formula; system; functional; remark; a_iso(⁶⁷Zn) [MHz]; principal value of A(⁶⁷Zn) with the smallest magnitude [MHz]; ⁶⁷Zn hyperfine principal value (intermediate in magnitude) [MHz]; ⁶⁷Zn hyperfine tensor eigenvalue of greatest magnitude [MHz]
amorphous InGaZnO₄ quenched at 270 K/ps; "Zn atom (neighbours O at 1.92, 1.92, 1.95 and 2.11 Å; H at 1.70 Å; nearest metal Ga at 2.74 Å; 1.7 Å from the defect) at interstitial H (charge 0; as H on metal; nearest metals Zn at 1.7 Å, Ga at 2.4 Å, Zn at 2.5 Å, Ga at 2.8 Å and In at 3.0 Å)"; HSE06 on r²SCAN geometries; "a learned potential made the glass; the structure isn't a minimum in HSE06; the isotropic part lacks core polarization; this form is never the stable one in HSE06"; -43.0; -27.4; -41.4; -60.2